Computed values

| compound | case | functional | remark | result |
|---|---|---|---|---|
| amorphous InZnO_x (In/Zn = 1/2) | O atom (bonded to 2 In and 1 Zn at 1.98 to 2.08 Å), defect-free, quenched sample 6 | r2SCAN with semicore states | such values missed their lab check; a learned potential made the glass | oxygen-17 quadrupolar coupling C_Q -4.04 MHz |
| amorphous In-Zn oxide (In:Zn = 1:1) | O atom (bonded to 4 In; 1.70 Å from the defect) at interstitial H (charge +1; as a hydroxyl; nearest metals Zn at 2.2 Å, In at 2.6 Å, In at 2.7 Å, In at 2.7 Å and In at 2.9 Å) | DFT-r2SCAN | such values missed their lab check; a learned potential made the glass; the sign means little, as η is near 1 | oxygen-17 quadrupolar coupling C_Q 1.47 MHz; quadrupolar asymmetry 0.92 |